Computed values

Crystal & System & Method & Remark & Result \\
\hline
T-phase (P42/nmc) HfO2 (101) film with 6 layers of metal ions and vacuum on both sides & indexed using lattice constants 3.6 × 3.6 × 5.2 Å, uncoated, 1 V_O and 2 Hf-site La per lateral cell of 45 Å², dopants confined to the outermost cation plane & r²SCAN on r²SCAN+rVV10 geometries & not checked against measurements; the doped film is only metastable & dopant solution energy (source: hexagonal La2O3, sink: monoclinic HfO2) -1.124 eV per La; ΔE_vac(doped) − ΔE_vac(undoped) with ΔE_vac taken as dopant-side face minus far face -0.52 eV \\
slab model of the monoclinic Hf0.5Zr0.5O2 (-111) surface (P21/c, free-standing, 6 cation layers) & Hf and Zr in alternate planes, bare, doped with 1 La for Hf and 1 interstitial H per 44 Å² cell, dopants in the middle layers & LDA on r²SCAN+rVV10 geometries & not checked against measurements & dissolution energy of hexagonal La2O3 together with H2O (displaced host cations form monoclinic HfO2) 0.475 eV per La; unsigned change in vacuum-level step relative to the undoped film 0.59 eV \\